Calculations on the Zn_Ga-Hf_Ga associate in beta-Ga₂O₃ (charge +1, spin 1/2, on the Ga site with 4 O at a mean 1.84 Å and the Ga site with 6 O at a mean 2.00 Å, about C1 symmetry) with PBEsol on HSE06 geometries yield a total spin-up minus spin-down population of the Ga atoms of -0.01 electrons, a total spin-up minus spin-down population of the Hf atoms of 0.00 electrons, a total spin-up minus spin-down population of the O atoms of 1.00 electrons and a total spin-up minus spin-down population of the Zn atoms of 0.01 electrons. Calculations on the O_P-Mg_Ga associate in gallium phosphide GaP (charge -1, spin 1/2, about Cs symmetry) with DD-PBE0 on HSE06 geometries yield a total spin-up minus spin-down population of the Ga atoms of 0.56 electrons, a total spin-up minus spin-down population of the Mg atoms of 0.04 electrons, a total spin-up minus spin-down population of the O atoms of 0.09 electrons and a total spin-up minus spin-down population of the P atoms of 0.31 electrons. Calculations on N on Ga's site in wurtzite GaN (P63mc) (charge -2, spin 1, about C1 symmetry) with PBEsol on HSE06 geometries (remark: the state is in doubt; the ground state is unsure) yield a total spin-up minus spin-down population of the Ga atoms of 0.22 electrons and a total spin-up minus spin-down population of the N atoms of 1.78 electrons.